Task: estimate the r2SCAN result for ZnO (Pmmn).
Answer: magnetic moment 0.00 μB per atom
Measurements on ZnO (P63mc) find a saturation moment per atom of 0.0045 μB (298 K, defect-induced, 480 nm sputtered oxygen-tuned film; thicker films diamagnetic, SQUID magnetometry).

Q: What does r2SCAN give for Ba₃PaTa₅O₁₈ (P321, no. 150)?
A: The magnetic moment is 0.00 μB per atom.

Q: What does r2SCAN+U give for CsCu₃Co₄Ge₂O₁₂ (P321, no. 150)?
A: The magnetic moment is 0.00 μB per atom.

Task: estimate the r2SCAN result for bismuth trioxide (Bi₂O₃) (P1, no. 1).
Answer: magnetic moment 0.00 μB per atom

Task: estimate the HSE06 result for Si39C41 (Cm).
Answer: magnetic moment 0.00 μB per atom

Q: What does r2SCAN give for Zr₂₀Co₆As₂₁ (P3̄m1, no. 164) (remark: the magnetic order is undecided)?
A: The magnetic moment is 0.03 μB per atom.

Task: estimate the HSE06 result for lanthanum yttriate (LaYO₃) (C2, no. 5).
Answer: magnetic moment 0.00 μB per atom

Task: estimate the r2SCAN+rVV10 result for Ba₂CBi (Pbam, no. 55).
Answer: magnetic moment 0.00 μB per atom

Q: What does SCAN give for rock-salt BaO (Fm-3m)?
A: The magnetic moment is 0.00 μB per atom.

Task: estimate the r2SCAN+rVV10 result for Nb₂Bi₂O (I4/mmm, no. 139).
Answer: magnetic moment 0.00 μB per atom

Task: estimate the r2SCAN result for SrCaYTaO₆ (P1̄, no. 2).
Answer: magnetic moment 0.00 μB per atom

Q: What does HSE06 give for copper germanium sulphide (Cu₂GeS₃) (Imm2, no. 44)?
A: The magnetic moment is 0.00 μB per atom.

Task: estimate the HSE06+D3 result for SnO (P4/ncc).
Answer: magnetic moment 0.00 μB per atom

Task: estimate the PBEsol result for CaMg7O8 (Fm-3m).
Answer: magnetic moment 0.00 μB per atom

Q: What does r2SCAN give for Pd₅Cu₂Ga (Pbam, no. 55)?
A: The magnetic moment is 0.00 μB per atom.

Q: What does r2SCAN+rVV10 give for CeThO4 (I41/amd)?
A: The magnetic moment is 0.00 μB per atom.